DFT results

[r2SCAN] ζ-FeZn₁₃: minimum first-shell coordination distance d_min of Fe = 2.513 Å, longest Fe bond length in the first coordination shell = 2.555 Å
[PBE] CuPt2FeO4 (space group C2/m): minimum first-shell coordination distance d_min of Fe = 1.911 Å, longest Fe bond length in the first coordination shell = 1.944 Å
[PBE] Ca₂FeSbO₆ (space group P2₁/m) (remark: not the ground state): minimum first-shell coordination distance d_min of Fe = 1.996 Å, longest Fe bond length in the first coordination shell = 2.113 Å
[PBE] Fe3Ni2 (space group C2/m): minimum first-shell coordination distance d_min of Fe = 2.434 Å, longest Fe bond length in the first coordination shell = 2.864 Å
[PBE] MnFeGa₂F₁₀ (space group C2/m): minimum first-shell coordination distance d_min of Fe = 1.919 Å, longest Fe bond length in the first coordination shell = 1.919 Å
[PBE] FeCo₂NiB₄ (space group Pm): minimum first-shell coordination distance d_min of Fe = 2.094 Å, longest Fe bond length in the first coordination shell = 2.156 Å
[PBE] Fe₂SSe (space group P2₁/m): minimum first-shell coordination distance d_min of Fe = 2.260 Å, longest Fe bond length in the first coordination shell = 2.789 Å
[PBE] NiFe (space group C2/m): minimum first-shell coordination distance d_min of Fe = 2.461 Å, longest Fe bond length in the first coordination shell = 2.581 Å
[PBEsol] Ru2FeNi (space group C2/m): minimum first-shell coordination distance d_min of Fe = 2.543 Å, longest Fe bond length in the first coordination shell = 2.605 Å
[PBE] FeNiSi₂ (space group P2₁): minimum first-shell coordination distance d_min of Fe = 2.286 Å, longest Fe bond length in the first coordination shell = 2.804 Å
[PBE] Fe₂Ga₃Al₃ (space group P2/m): minimum first-shell coordination distance d_min of Fe = 2.369 Å, longest Fe bond length in the first coordination shell = 2.769 Å